r²SCAN predicts that ZnCuRhAu [F-43m, no. 216] has a density of electronic states g(E) within roughly 0.2 eV on either side of the Fermi level of 0.202 states/eV per atom, an average Fermi velocity of 8.612 10⁵ m/s, a direction-averaged Drude plasma frequency of 5.439 eV and a mean ρ0 × λ over crystal directions of 14.84 10⁻¹⁶ Ω m².